Computed values

elpasolite Rb2KFeF6 was studied in r2SCAN+U, where its band gap pressure coefficient equals -16.7 meV/GPa, its theoretical slope of Eg versus the natural logarithm of volume equals 0.70 eV, its theoretical dE_g^dir/d ln V equals -2.13 eV, its normalized volume derivative of the magnetic moment, (V/M)(dM/dV) equals 0.00 and its hydrostatic bulk modulus equals 42.0 GPa.